cubic antiperovskite SnSr3O by r2SCAN => magnetization M 0.0 μB/atom
AlScSe3 [Cmc2_1] by rev-vdW-DF2 => magnetization M 0.0 μB/atom
Bi3AgRb [I4mm] by r2SCAN => magnetization M 0.0 μB/atom
HgAlS2 [Pbam] by r2SCAN+rVV10 => magnetization M 0.0 μB/atom
OsLi2P2 [P4/mbm] by r2SCAN (remark: the magnetic order is undecided) => magnetization M 0.0 μB/atom
TaTlS2 [P6_3/mmc] by PBEsol => magnetization M 0.0 μB/atom
Sc2Cd3Ge3O12 [Ia-3d] by r2SCAN => magnetization M 0.0 μB/atom
aragonite-type lanthanum borate by r2SCAN => magnetization M 0.0 μB/atom
W2Se3S [P-6m2] by optB86b-vdW => magnetization M 0.0 μB/atom
sodium tetrafluoroaurate [P4/mbm] by r2SCAN => magnetization M 0.0 μB/atom
AlTh [Cmcm] by r2SCAN (remark: the magnetic order is undecided) => magnetization M 0.2 μB/atom
NbHfB4 [Immm] by r2SCAN => magnetization M 0.0 μB/atom
half-Heusler PdMgSb by PBE => magnetization M 0.0 μB/atom
LiAgBr2 [R-3m] by r2SCAN+rVV10 => magnetization M 0.0 μB/atom
Ga3Ni2 [P-3m1] by r2SCAN => magnetization M 0.0 μB/atom
strontium zinc tantalate [P-3m1] by r2SCAN => magnetization M 0.0 μB/atom
SnCuZr [F-43m] by PBE => magnetization M 0.0 μB/atom
Na3SbSeS3 [R3m] by HSE06 => magnetization M 0.0 μB/atom
YCaH4 [P4/mmm] by r2SCAN => magnetization M 0.0 μB/atom
Mg2Ga2O5 [P21] by r2SCAN => magnetization M 0.0 μB/atom
MgBiSe2I [C2/m] by r2SCAN+rVV10 => magnetization M 0.0 μB/atom
Al3ZnSb4 [P-43m] by r2SCAN+rVV10 => magnetization M 0.0 μB/atom
Y6Se5 [C2/m] by r2SCAN => magnetization M 0.0 μB/atom
CsRbN6 [P4/nbm] by r2SCAN => magnetization M 0.0 μB/atom
Ga2IBr4Cl3 [P2] by rev-vdW-DF2 => magnetization M 0.0 μB/atom
W2SiP [P-6m2] by r2SCAN => magnetization M 0.0 μB/atom
NiThC2 [Amm2] by r2SCAN => magnetization M 0.0 μB/atom
AlB3 [R-3m] by r2SCAN => magnetization M 0.0 μB/atom
AlMgSiN3 [Cc] by r2SCAN => magnetization M 0.0 μB/atom
Nb4C2SCl2 [R3m] by r2SCAN+rVV10 => magnetization M 0.0 μB/atom
aluminum sulfide [Cc] by r2SCAN => magnetization M 0.0 μB/atom
monoclinic potassium hexabromotellurate by r2SCAN+rVV10 => magnetization M 0.0 μB/atom